First-principles data

DFT-PBEsol run on SnCuAg2 (P21/m), (010)-oriented surface, film thickness 6.9 Å finished: mean NN distance = 2.731 angstrom, film thickness measured between the outermost atomic centers = 4.926 angstrom, minimum interatomic distance = 2.643 angstrom
DFT-PBE run on Li2MnV3O8 (R3) finished: highest spin moment of any atom = 4.135 Bohr magnetons
HSE06@PBE run on ZnCdTe2 (P3m1), (11-20)-oriented surface, film thickness 4.5 Å finished: calculated electronic band gap = 3.14 eV
DFT-PBE run on B3N2P (Cm), neutral B-on-P antisite (site 2 of 2), 36-atom cell finished: calculated electronic gap between occupied and empty levels = 0.076 eV
DFT-PBE run on C15 Ni2Y, Co substitutional on Ni, 1-in-16 replacement finished: substitution energy E_sub = 0.46 eV
PET-OMAD-S (machine-learned potential) run on Nb4C2PS (P-6m2) (remark: without LO-TO splitting) finished: top zone-centre optical mode = 613 cm-1
DFT (LDA) run on Mo2W (P-3m1), (10-10)-oriented surface, film thickness 15.3 Å finished: surface energy = 3.46 J/m2
DFT (r2SCAN) run on CaAu2Cd (Fm-3m) finished: calculated electronic band gap = 0.00 eV
DFT-PBEsol run on scandium orthoaluminate (R32), Ge substitutional on Al, 1-in-8 replacement finished: substitution energy E_sub = 5.17 eV
DFT-PBEsol run on CdHg2Te3 (C2) (remark: doubtful) finished: me* = 0.35 m_e
PBE+D3(BJ) run on tantalum disulphide (R-3m), 2D sheet, 1 monolayer finished: near-Fermi-level density of states (DOS, window half-width ≈ 0.2 eV) = 0.491 states/eV per atom
DFT (LDA) run on vanadium(III) nitride (F-43m) finished: formation energy from the elements = -1.18 eV atom⁻¹; vs expt.: VN (Fm-3m): formation enthalpy -217.2 kJ/mol (298 K)
DFT (r2SCAN) run on Ga2InSb3 (I-4m2) finished: a = 4.436 angstrom, unit cell dimension c = 18.86 angstrom, theoretical density = 5.543 g/cc, mean NN distance = 2.697 angstrom, minimum interatomic distance = 2.675 angstrom
RPBE run on Co3TiHf2Ge2Si (Pm) finished: calculated electronic band gap = 0.00 eV
DFT-PBEsol run on SnNiCuAg, (110)-oriented film, approx. thickness 9 Å, In instead of the outermost Sn finished: electron work function = 4.53 eV
PET-OMAD-S (machine-learned potential) run on PdHfSi (Pnma), (010)-oriented surface, film thickness 7.8 Å finished: surface energy = 2.34 J/m2